Calculated properties

gaseous ClNO2, name: nitryl chloride by binary-encounter-Bethe (BEB) theory on G0W0 levels//ωB97X-D3(BJ) (remark: not checked against measurements) → electron-impact TICS at 200 eV 6.33 Å², electron-impact TICS at 500 eV 3.91 Å², electron-impact TICS at 1000 eV 2.42 Å²